Calculated properties

DFT (PBEsol) gives Ca2Bi2TeSe3Br2 in Cm, #8 a hole effective mass mh* harmonically averaged over directions of 2.503 m_e and an energy of mixing ΔE_mix (reference states: CaBiSe2Br and CaBiTe2Br, both in space group C2/m) of -0.163 meV atom⁻¹.
r2SCAN+SOC gives Ta substituting for Ti in L12 TiAl3 in Pm-3m (1 in 8) a near-Fermi-level density of states (DOS, window half-width ≈ 0.4 eV) of 0.520 states/eV per atom.
hybrid DFT (HSE06) gives the neutral V_Ge defect in Y3GeC in Cmcm, #63 (calculated in a cell of 30 atoms) a near-Fermi-level density of states (DOS, window half-width ≈ 0.4 eV) of 0.587 states/eV per atom.
DFT (r2SCAN) predicts that a neutral Ir interstitial in Sc2Ir5P2 in P4/mmm (36-atom cell) has a near-Fermi-level density of states (DOS, window half-width ≈ 0.4 eV) of 0.336 states/eV per atom.
DFT (PBEsol) predicts that Fe2Al in I4_1/amd, #141 has a length of lattice vector a of 3.566 angstrom, a length of lattice vector c of 22.31 angstrom, a density of 6.491 g/cm3, a mean NN distance of 2.522 angstrom and a min. internuclear distance of 2.522 angstrom.
HISS+SOC predicts that the neutral V_S defect (site 2 of 3) in a sheet of Hf2PtS3Se3 (calculated in a cell of 27 atoms) has a theoretical largest gap near EF of 0.849 eV and a theoretical energy gap between occupied and unoccupied states of 0.849 eV.
DFT (r2SCAN) gives the P_Se defect in wurtzite MgSe in P6_3mc, #186 (substituted fraction x = 1/24) a net spin magnetisation per cell of 1 μB and a maximum local spin moment of 0.461 μB.
PET-OMat-S (machine-learned potential) gives the neutral V_Se defect (site 2 of 3) in ordered Ga2Se1.5Te1.5 in Cm, #8 (pure-element reservoirs, 30-atom supercell) a formation energy of 1.93 eV.
SevenNet-0 (machine-learned potential) gives Sc4SiSe3 in I4/mmm a modulus of rigidity (Hill average) of 31.75 GPa, an E_Hill of 83.42 GPa, a C11 of 157.3 GPa, a C12 of 34.96 GPa, a C13 of 32.10 GPa and a C33 of 159.2 GPa.
DFT (r2SCAN) predicts that the N_O defect in a sheet of CdSn2O2Br2 (doped with 10% nitrogen) has a thickness t measured between outermost atomic centres of 4.043 angstrom, an average bond length at the dopant site (4 nearest neighbors) of 2.193 angstrom and a relative change in area per atom of 0.130 %.
DFT (r2SCAN) gives MnCoGa(100) surface in I4mm, #107 (film 4.4 angstroms in thickness) a surface energy of 2.00 J/m^2.
BEEF-vdW predicts that Fe3Co2Pt4(001) surface in C2/m, #12 (film 15.0 angstroms in thickness) (remark: doubtful: it includes the strain energy of another functional's geometry) has a surface energy of 2.05 J/m^2.
DFT (PBEsol) predicts that ordered In0.5Al0.5Se in P-1, #2 has a formation energy of -0.63 eV per atom.
DFT-LDA predicts that the Cr_Ag defect in chalcopyrite AgGaS2 in I-42d, #122 (substituted fraction x = 1/8) has a net spin magnetisation per cell of 4.926 μB and a maximum local spin moment of 4.104 μB.
optB88-vdW predicts that a (10-10) surface slab of Ca2MgIn6 (about 11 Å thick, orientation given in the ordered crystal's axes, with thallium in place of the outermost indium) has a near-Fermi-level density of states (DOS, window half-width ≈ 0.2 eV) of 0.418 states/eV per atom.
r2SCAN+D4 gives ordered LaP0.2Sb0.8(001) surface in I4/mmm, #139 (film 15.9 angstroms in thickness) a theoretical energy gap of 0.00 eV.